First-principles data

r2SCAN+rVV10 with HSE06 band edges gives cubic ZnSe(110)/trigonal CaMg2N2(10-11) a valence band step from the substrate to the film of -0.90 eV and a conduction band step from the substrate to the film of -1.87 eV. r2SCAN+rVV10 predicts that P4/mmm SrNb4O6(001) on P42/mnm MgTa2O6(100) (remark: this method failed a lab check: work of separation) has a work of separation of 1.25 J/m^2. HSE06 + SOC gives a GaAs/AlAs1−xSbx (x = 0.1875) heterostructure, pseudomorphic on GaAs(001) a conduction band step from the first layer to the second layer of 0.048 eV, a valence band step from the second layer to the first layer of 0.182 eV, a calculated band gap Eg of the first layer of 1.304 eV and a calculated band gap Eg of the second layer of 1.535 eV. r2SCAN+rVV10 predicts that monolayer MoSi2N4 on IrTe2 has an energy per unit area to separate the interface into unrelaxed slabs of 0.286 J/m^2, an out-of-plane spacing between the 2D layer and the electrode of 3.524 angstrom, a WF of the contact of 5.111 eV and a VL shift on addition of the two-dimensional layer of -0.257 eV.